Within PBE, cubic perovskite HfO3Pb (remark: doubtful) is found to have a mass per unit volume of 9.941 g/cm^3, an average nearest-neighbor distance of 2.257 Å and an average distance from the Hf site to its 6 nearest neighbors of 2.084 Å.
monoclinic Ni4PdPt3Si8 (No. 6) was studied in PBEsol, where its mass per unit volume equals 8.929 g/cm^3, its average nearest-neighbor distance equals 2.330 Å, its lattice parameter along the a axis equals 7.880 Å, its cell parameter along the b axis equals 3.459 Å, its lattice parameter c equals 7.883 Å and its conventional unit-cell parameter β equals 94.84 deg.
CuInBr4 (P2/m) was studied in PBE+D3(BJ), where its mass per unit volume equals 5.185 g/cm^3, its average nearest-neighbor distance equals 2.670 Å, its lattice parameter along the a axis equals 6.155 Å, its cell parameter along the b axis equals 3.889 Å, its lattice parameter c equals 6.662 Å and its conventional unit-cell parameter β equals 90.44 deg.
tetragonal CNZr2 (No. 123) was studied in PBE, where its mass per unit volume equals 6.878 g/cm^3, its average nearest-neighbor distance equals 2.324 Å, its lattice parameter along the a axis equals 3.291 Å, its lattice parameter c equals 4.648 Å and its average distance from the Zr site to its 6 nearest neighbors equals 2.326 Å.